DFT results

Formula & Symmetry & System & Theory & Remark & Substitution energy E_sub [eV] \\
\hline
A15 Nb3Sn & Pm-3n & Ca substituting for Sn, 1 in 8 & PBEsol & - & 3.53 \\
Zr₂Co & I4/mcm, no. 140 & Hf incorporated on the Zr sublattice, 1 in 16 & HSE06 & - & -0.04 \\
AgAl3As2Te2 & P-4m2 & I substituting for Te, 1 in 8 & LDA & doubtful: it includes the strain energy of another functional's geometry & 0.67 \\
Cd₆S₅Se & R3, no. 146 & Zn incorporated on the Cd sublattice (site 1 of 4), 1 in 12 & LDA & doubtful: it includes the strain energy of another functional's geometry & -0.26 \\